When Se_C in diamond (C) (+1 charge state with 1 unpaired e⁻) is calculated with r2SCAN meta-GGA, the on-site force constant of Se (softest direction) is 36.0 eV/Å², the on-site force constant of Se (intermediate direction) is 45.7 eV/Å² and the on-site force constant of Se (stiffest direction) is 49.9 eV/Å².